amorphous InGaZnO4, O atom (bonded to 2 In and 1 Ga; 2.62 Å from the defect) at an O vacancy holding one H (charge -1; as H on metal; the missing O was bonded to 1 In and 3 Ga; nearest metals Ga at 2.0 Å, Ga at 2.2 Å, Ga at 2.5 Å, In at 2.5 Å and In at 2.9 Å) by DFT (r2SCAN) (remark: such values missed their lab check; a learned potential made the glass; metals trap two of the electrons, and in HSE06 such forms are almost never as stable as charge +1) -> NQCC C_Q for ¹⁷O 6.04 MHz, electric-field-gradient (EFG) asymmetry η 0.46